Compound & Space group & Theory & Remark & Heat of formation [eV atom⁻¹] \\
\hline
HfTaSnS6 & Cm & LDA & doubtful: it includes the strain energy of another functional's geometry & -1.09 \\